First-principles data

Crystal	Space group	Case	Method	Remark	Heat of formation [eV atom⁻¹]
HgPb3Te4	P1, #1	P1 ordering, 46% unlike pairs	r2SCAN	-	-0.38
Nb3Pd	Pm-3n	-	RPA@r2SCAN	-	-0.17
AsIn7N3P3	Imm2, #44	-	PBEsol	-	0.00
HfSe8TaZr2	P2/m, #10	-	rev-vdW-DF2	-	-1.20
HfNbMn3Ge4	Fmm2	-	r2SCAN	doubtful: it includes the strain energy of another functional's geometry	-0.25
NbRh	P4/mmm, #123	-	PET-OMat-S (machine-learned potential)	-	-0.39
Co4Fe8Ge3Si	P-43m, #215	-	HSE06	doubtful	-0.14
Mg2B3	C2/m	-	PBEsol	doubtful: the cell's symmetry or starting geometry may have kept it from a lower structure	0.63